Computed values

Calculations on the etch step (*Ge)SiF3 → *GeF + SiF2(g) (SiF2 leaving; once the site has reacted with 2 F2) on Si0.5Ge0.5(100)-(2×1), with one F on each dimer atom (at a site where one Si atom starts bonded to F at 1.56, F at 1.59, F at 1.59, Ge at 2.36 Å, 1.22 nm² cell) with r2SCAN+rVV10 (remark: one random arrangement of the alloy; other bonds change too; the saddle covers only part of the step; the saddle may be that of another motion) yield a zero-point correction to the activation barrier of -0.07 eV.